Calculated properties

## Ba6SiGeO10 [I-42m]
vdW-DF results
remark: doubtful: it includes the strain energy of another functional's geometry
enthalpy of mixing ΔH_mix from the I4/mcm end members Ba3GeO5 and Ba3SiO5: 3.481 meV/atom